Calculated properties

P-3m1 Mg(OH)2(0001) on Fm-3m Ir(111) was studied in r²SCAN+rVV10 (remark: carriers leaked into the film; an idealized interface; this method failed its lab check), where its clamped-ion inverse interface capacitance equals -1.6 m²/F and its frozen-ion interfacial contribution to the equivalent oxide thickness equals -0.6 Å.
the interface of GaN with In0.0625Al0.4375Ga0.5N (substrate: GaN(0001)) was studied in HSE06 + SOC (remark: this method failed a lab check: barrier for holes), where its valence band lineup (GaN measured from In0.0625Al0.4375Ga0.5N) equals 0.287 eV.